Calculated properties

Calculations on NaLiAgF₆ [P3̄1c] with DFT (r2SCAN) yield a volume of 13 Å3/atom.
With DFT (r2SCAN), we obtain for Ba₂IrCuO₆ [I4/m] a spin polarization near the Fermi level of 38.67 %.